Simulation summary

The Mg-C pair (Mg(Si)–C(Si)) in α-quartz silicon dioxide in P3221 (net charge -2 e) was studied in r2SCAN meta-GGA, where its Bader charge of O (one atom 0.7 Å from the defect's centre) equals -1.36 e, its Bader charge of O (one atom 2.1 Å from the defect's centre) equals -1.39 e, its Bader charge of O (one atom 2.4 Å from the defect's centre) equals -1.58 e, its Bader charge of O (one atom 2.5 Å from the defect's centre) equals -1.38 e, its Bader charge of O (one atom 2.7 Å from the defect's centre) equals -1.38 e and its Bader charge of O (one atom 2.9 Å from the defect's centre) equals -1.58 e.